Simulation summary

Th2Os [P-3m1] | r²SCAN+rVV10 | heat of formation: -0.12 eV atom⁻¹
InAsSe [C2/m] | r²SCAN+rVV10 | heat of formation: -0.35 eV atom⁻¹
Li2SiTe4Zn [I-42m, No. 121] | HSE06 | heat of formation: -0.63 eV atom⁻¹
lanthanum silver nitride La2AgN [Cmcm, No. 63] | r2SCAN | heat of formation: -0.88 eV atom⁻¹
cesium vanadium oxide Cs2V4O9 [I-42d, No. 122] | r2SCAN | heat of formation: -2.61 eV atom⁻¹
bismuth indium oxide BiInO2 [P63/mmc, No. 194] | HSE06 | heat of formation: -1.17 eV atom⁻¹
Zr4CuP [P4/mcc] | r2SCAN | heat of formation: -0.62 eV atom⁻¹
manganotapiolite (manganese(II) tantalate) | HSE06 | heat of formation: -2.77 eV atom⁻¹
strontium magnesium tin oxide Sr15MgSn16O48 [I-42m, No. 121] | HSE06 | heat of formation: -2.25 eV atom⁻¹
rock-salt MnO [Fm-3m] | r²SCAN+U | heat of formation: -1.97 eV atom⁻¹ [observed: formation enthalpy = -97 kcal/mol, or -2.1 eV/atom]
intermetallic HfTaV4 [F-43m, No. 216] | r2SCAN | heat of formation: -0.02 eV atom⁻¹
B3N6NaSr4 [Im-3m, No. 229] | r2SCAN | heat of formation: -1.26 eV atom⁻¹
intermetallic SrCu3Al5 [Cmcm, No. 63] | r2SCAN | heat of formation: -0.28 eV atom⁻¹
hafnium indium nitride Hf6In2N [Fm-3m, No. 225] | r2SCAN | heat of formation: -0.55 eV atom⁻¹
Ca6Al7O16 (C12A7:e-) [I-43d, No. 220] | r2SCAN | heat of formation: -3.27 eV atom⁻¹
Ni5PSi [P63cm, No. 185] | r2SCAN | heat of formation: -0.46 eV atom⁻¹
lanthanum rhodium sulfide LaRhS3 [Pnma, No. 62] | r²SCAN+rVV10 | heat of formation: -1.59 eV atom⁻¹
manganese platinum germanide MnPt7Ge2 [I4/mmm, No. 139] | r2SCAN | heat of formation: -0.46 eV atom⁻¹
intermetallic Ce3Au6Sn5 [Pmmn, No. 59] | r²SCAN+rVV10 | heat of formation: -0.65 eV atom⁻¹
Zn4MnTe4Se [I-4] | r²SCAN+rVV10 | heat of formation: -0.57 eV atom⁻¹
zirconium gallium nitride Zr4GaN2 [Cmcm, No. 63] | r2SCAN | heat of formation: -1.37 eV atom⁻¹
intermetallic YPt2In [P63/mmc, No. 194] | r2SCAN | heat of formation: -1.07 eV atom⁻¹
vanadium tungsten boride V3W3B8 [Pmm2, No. 25] | r2SCAN | heat of formation: -0.62 eV atom⁻¹
barium gallium nitride BaGaN [Cmcm, No. 63] | r²SCAN+rVV10 | heat of formation: -0.69 eV atom⁻¹
zinc lead bismuth antimonide ZnPbBiSb [R3m, No. 160] | r²SCAN+rVV10 | heat of formation: 0.10 eV atom⁻¹
Zr2TaN3 [I4/mmm] | r2SCAN | heat of formation: -1.61 eV atom⁻¹
IrP3O9 [P-1] | HSE06 | heat of formation: -1.91 eV atom⁻¹
Zr2C [P-3m1] | PBEsol | heat of formation: -0.64 eV atom⁻¹
intermetallic NpPd7 [Fm-3m, No. 225] | r2SCAN | heat of formation: -0.41 eV atom⁻¹
Mg3TeO6 (magnesium orthotellurate) [R3, No. 146] | r2SCAN | heat of formation: -2.33 eV atom⁻¹
gold bismuth antimonide AuBiSb [C2, No. 5] | r²SCAN+rVV10 | heat of formation: 0.02 eV atom⁻¹
lanthanum lead carbide La4Pb2C [I4/mmm, No. 139] | r2SCAN | heat of formation: -0.64 eV atom⁻¹